Simulation summary

4H-SiC, $\mathrm{In_{Si}}$ center, 4H polytype, charge 0, spin 1/2, on the hexagonal site of Si, about C1 symmetry, nucleus: C with 4 Si at 1.88 to 1.89 Å, 5.93 Å from the atom with the most spin / DD-PBE0 on HSE06 geometries / A$_{iso}$(¹³C): 6.76 MHz / b(¹³C) (where A∥ = a + 2b): 8.81 MHz / spin density integrated over the atom's Voronoi cell: 0.077 electrons